[MACE-MPA-0 (machine-learned potential)] Cs2Zn3N2Se [P6/mmm] (remark: without LO-TO splitting): ω_max(Γ) = 678 cm^-1
[PBE+D3(BJ)] Mo2S3Se [P3m1], +1.2% shear strain between [11-20] and [0001]: lowest q = 0 optical phonon frequency ν_opt (minus sign if imaginary) = 34.31 cm^-1